r2SCAN-L gives the neutral point defect $\mathrm{Vac_{Al}}$ in AlZr$_5$Sb$_3$ in P6$_3$/mcm, no. 193 (36-atom supercell, referenced to the pure elements) (remark: doubtful: it includes the strain energy of another functional's geometry) a formation energy of 1.2 eV.
r2SCAN meta-GGA gives AuRhMg$_2$ (110) in P4/mmm, no. 123 (11.4 Å slab) a surface energy of 1.3 J/m2.
GGA-PBEsol predicts that Ir$_4$Mg (110) in I4/m, no. 87 (12.9 Å slab) has a calculated band gap of 0.0 eV.
HSE06 hybrid DFT gives the (10-10) surface of Fe2CoNi3 in P-3m1 (8.5 Å film) (remark: doubtful: it includes the strain energy of another functional's geometry) a surface energy of 1.5 J/m2.
HSE06 hybrid DFT predicts that the (100) surface of SrPdSb in I41md (11.2 Å film) has a calculated band gap of 0.0 eV.
MS1 gives the point defect $\mathrm{Mo_{Al}}$ in Al$_2$Pd in Fm$\bar{3}$m, no. 225 (substituted fraction x = 1/32) (remark: doubtful: it includes the strain energy of another functional's geometry) a substitution energy of 2.8 eV.
r2SCAN meta-GGA predicts that Ni$_9$Ti$_2$Zr (0001) in R$\bar{3}$m, no. 166 (12.5 Å slab) has a surface energy of 2.5 J/m2.
HISS gives the point defect $\mathrm{Sb_{Bi}}$ in BiCu$_2$O$_4$ in C2/c, no. 15 (substituted fraction x = 1/4) a net spin moment of the cell of 6 μB and a largest spin moment on one atom of 0.747 μB.
HSE06 hybrid DFT gives AlB2-type scandium diboride (10$\bar{1}$1) (12.8 Å slab) a density of states within about 0.2 eV of the Fermi level of 0.186 states/eV per atom.
r2SCAN meta-GGA gives the point defect $\mathrm{Ag_{Pd}}$ in In$_6$Pd$_4$Sr in I$\bar{4}$2m, no. 121 (substituted fraction x = 1/12) a lattice constant a of 7.058 Å, a lattice constant c of 10.01 Å, a mean distance from the doped site to its 8 nearest neighbours of 2.856 Å and a change in volume per atom of 0.624 %.
HSE06 hybrid DFT predicts that Pd substituting for Pt (site 2 of 2) in MgScPt4Si2 in Amm2 (1 in 12) has a density of states within about 0.4 eV of the Fermi level of 0.234 states/eV per atom.
PET-OMAD-S+D3(BJ) (machine-learned potential) predicts that W$_2$Se$_3$Te in P2/m, no. 10 has a bulk modulus of 72 GPa.
r2SCAN meta-GGA gives indium antimony telluride (10$\bar{1}$0) in P$\bar{3}$m1, no. 164 (7.5 Å slab) an electron affinity of 4.0 eV.
HSE06 hybrid DFT predicts that AuCaSb in P6$_3$mc, no. 186 has a density of states within about 0.2 eV of the Fermi level of 0.010 states/eV per atom.
HSE06 hybrid DFT gives PdMo$_2$Hf$_3$ (010) in Cmmm, no. 65 (6.9 Å slab) a density of states within about 0.2 eV of the Fermi level of 0.800 states/eV per atom.
HSE06 hybrid DFT predicts that SnAg$_2$STe$_2$ (100) in Cmc2$_1$, no. 36 (13.2 Å slab) has an electron affinity of 4.4 eV.
GGA-PBEsol gives In substituting for V in BaVF6 in R-3m (12.5% In) a net spin moment of the cell of 6 μB and a largest spin moment on one atom of 0.706 μB.
PET-OMat-S (machine-learned potential) gives Ga$_2$CuAu$_4$Sr in R$\bar{3}$m, no. 166 a volume of 20 Å³/atom.
HISS gives WSeTe in Pmmn, no. 59 a calculated widest gap near the Fermi level of 1.348 eV and a calculated gap between filled and empty levels of 1.348 eV.
PET-OMAD-S (machine-learned potential) predicts that Cd$_2$ZnPbSSe$_3$ in Pm, no. 6 has a shear modulus (Hill average) of 7.14 GPa, a Young's modulus (Hill average) of 20.18 GPa, a highest zone-centre vibration of the computed cell of 264.3 cm⁻¹, a Poisson's ratio (Hill average) of 0.413, a longitudinal speed of sound in a polycrystal of 2.862 km/s and a transverse speed of sound in a polycrystal of 1.102 km/s.
optB88-vdW predicts that the point defect $\mathrm{Pd_{Mo}}$ (site 1 of 2) in δ-molybdenum mononitride in P6$_3$mc, no. 186 (substituted fraction x = 1/16) has a density of states within about 0.4 eV of the Fermi level of 0.402 states/eV per atom.
r2SCAN meta-GGA predicts that the point defect $\mathrm{S_{N}}$ in Sr$_4$N$_2$HBr in R$\bar{3}$m, no. 166 (substituted fraction x = 1/8) (remark: doubtful) has a net spin moment of the cell of 0.182 μB and a largest spin moment on one atom of 0.009 μB.
r2SCAN meta-GGA predicts that NiAs-type SnIr (100) (10.0 Å slab) has a surface energy of 1.6 J/m2.
r2SCAN+rVV10 gives the point defect $\mathrm{Bi_{S}}$ in In$_3$CuP$_2$S$_2$ in P$\bar{4}$m2, no. 115 (substituted fraction x = 1/8) a substitution energy of 2.3 eV.
GGA-PBEsol gives the neutral point defect $\mathrm{Vac_{Ba}}$ (site 2 of 2) in SnTi$_2$Ba$_3$O$_9$ in P$\bar{3}$m1, no. 164 (30-atom supercell) a net spin moment of the cell of 1.955 μB and a largest spin moment on one atom of 0.291 μB.
Measurements on LaInSe3 (hexagonal) find a density of 5.78 g/cm³ (directly measured density, not X-ray). HSE06 hybrid DFT gives LaInSe$_3$ in P2$_1$/m, no. 11 a density of 5.448 g/cm³, a mean distance to the nearest neighbour of 2.710 Å, a lattice constant a of 6.103 Å, a lattice constant b of 4.551 Å, a lattice constant c of 10.85 Å and a β of the conventional cell of 97.19 °.
PBEsol+DMFT gives Ga$_4$PdPtSc$_2$ (010) in Amm2, no. 38 (8.4 Å slab) a calculated band gap of 0.0 eV.
mBEEF gives Pd$_2$ZrMg (110) in P4/mmm, no. 123 (6.8 Å slab) (remark: doubtful: it includes the strain energy of another functional's geometry) a surface energy of 1.2 J/m2.
MS1 predicts that In$_3$Ti$_2$Hf$_3$ (11$\bar{2}$0) in P6$_3$/mcm, no. 193 (8.2 Å slab) has a work function of 4.4 eV.
r2SCAN+SOC gives AuMoV$_2$ (100) in P4/nmm, no. 129 (9.2 Å slab) a calculated band gap of 0.0 eV.
r2SCAN meta-GGA gives GaNiF$_6$ (10$\bar{1}$0) in R$\bar{3}$, no. 148 (7.1 Å slab) (remark: doubtful) a surface energy of 0.7 J/m2.
r2SCAN meta-GGA gives the neutral point defect $\mathrm{Va_{V}}$ in V$_2$ScB$_6$ in P6/mmm, no. 191 (27-atom supercell) a mean outward shift of the defect site's first shell of neighbours of 0.013 Å and a largest shift of a host atom of 0.023 Å.